Calculated properties

According to r2SCAN+rVV10, C6H4F3N (P212121) has a calculated minimum direct band gap of 3.81 eV.

According to HSE06 hybrid DFT, HgPdCl6 (P-31c) has a calculated electronic band gap of 2.3 eV.

At the r2SCAN+U level, Rb7Fe2O8 (P21/c) shows a saturation magnetization of 0.24 T.

At the r2SCAN+rVV10 level, Cs3DyY2Se6 (C2/m) shows a mean atomic volume of 32 A^3/atom.